Simulation summary

Calculations on MnP-type RuP with r²SCAN yield a bulk modulus of 207 GPa.
With r²SCAN, we obtain for Tl2NbV5O16 [P-1] a volume of 15.1 Å³ per atom.
Calculations on PdTi4Te8 [C2/m] with r²SCAN yield an energy of formation of -0.77 eV per atom.
Calculations on Ni8N [Pmma] with r²SCAN yield a density of 8.69 g/cm³, an energy above competing phases of 70 meV/atom, a cohesive energy of 4.60 eV/atom and a states at Fermi level of 1.09 per eV per atom.